At the r2SCAN level, Co1 Mg1 Rh2 (No. 123) shows a states at the Fermi level of 0.57 per eV per atom.

According to r2SCAN, Ag1 P1 Pt5 (No. 123) has a volume of 15.5 Å³ per atom.

According to r2SCAN, Ca1 Co2 Ga3 (No. 191) has a net magnetic moment of 0.00 μB per atom.

According to r2SCAN, Ca1 Cu1 Ga1 La1 (No. 216) has a states at the Fermi level per eV per atom of its element (Ca 3d) of 0.38, a states at the Fermi level per eV per atom of its element (La 5d) of 0.73, a states at the Fermi level per eV per atom of its element (La 4f) of 0.14, a states at the Fermi level per eV per atom of its element (Cu 3d) of 0.15, a states at the Fermi level per eV per atom of its element (Ga 4s) of 0.028 and a states at the Fermi level per eV per atom of its element (Ga 4p) of 1.19.

According to r2SCAN, Al3 Ca3 Pd1 Si2 (No. 189) has an elastic constant (C11) of 133 GPa, an elastic constant (C12) of 37.9 GPa, an elastic constant (C13) of 45.7 GPa, an elastic constant (C33) of 148 GPa and an elastic constant (C44) of 69.8 GPa.

At the r2SCAN level, BaSr3Pd2O4F4 (P4mm) shows a field gradient Vzz (Ba) of -11.8 ×10²¹ V/m², a field gradient's asymmetry (Ba) of 0.00, a quadrupole coupling size (Ba) of 67.2 MHz and a highest NQR line (Ba) of 33.6 MHz.

At the r2SCAN level, Rh4 Sc5 Zn1 (No. 123) shows a colour CIELAB (L*) of 74, a colour CIELAB (a*) of 6, a colour CIELAB (b*) of 16 and a colour CIELAB (C*) of 17.

According to r2SCAN, Au1 Ni1 Pd1 (No. 63) has a states at Fermi level with spin-orbit coupling of 0.55 per eV per atom.

According to r2SCAN shifted to the HSE06 gap, Ba2Mg2GeSi (P-6m2) has a refractive index at long wavelengths of 4.19, an electronic permittivity of 17.6, a refractive index at 589 nm of 3.18, a birefringence at long wavelengths of 0.027, a birefringence at 589 nm of 0.311 and an onset of direct absorption at 1 per μm of 0.51 eV.

According to r2SCAN, Tl2Ag2NpS4 (C2/m) has an electron density of states mass of 5.4 m_e, an effective density of conduction states at 300 K of 3.2e+20 per cm³, a distance to the next conduction band of its spin of 0.00 eV, a distance to the conduction bottom of the other spin of 0.68 eV, a hole mass of 1.2 m_e and a hole density of states mass of 1.1 m_e.

At the r2SCAN+rVV10 level, K8 Po1 Sb2 (No. 71) shows an electron mass (along a) of 0.19 m_e, an electron mass (along b) of 0.20 m_e and an electron mass (along c) of 0.20 m_e.

According to r2SCAN+U+rVV10, Br4 Cr1 Na2 (No. 12) has a mean Bader basin volume (Na) of 9.3 Å³, a mean Bader basin volume (Cr) of 13.1 Å³ and a mean Bader basin volume (Br) of 39.4 Å³.